Computed values

Q: What does r2SCAN molecular dynamics give for the recoil ejection of HfCl3 from the surface of chlorinated monoclinic HfO2(-111) with 2.3 terminal and 6.9 bridging Cl per nm² (outward-normal kick to the whole HfCl3 group incl. shared ligands, 4 Hf-O and 5 Cl-Hf bonds to the surface, Hf 2.16 Å below the highest atom, 1.31 nm² cell, 0 K, one trajectory, 17.21 eV recoil) (remark: may be off, as the trajectory didn't conserve energy well)?
A: The greatest force pulling the HfCl3 back is 6.86 eV/Å, the rise of the HfCl3 at the greatest force is 0.61 Å, the angle of its flight from the normal (as the HfCl3 comes clear) is 21 degrees, the kinetic energy of its lateral motion (as the HfCl3 comes clear) is 0.28 eV, the kinetic energy of its rotation and vibration (as the HfCl3 comes clear) is 0.19 eV and the kinetic energy of the slab (as the HfCl3 comes clear) is 3.66 eV.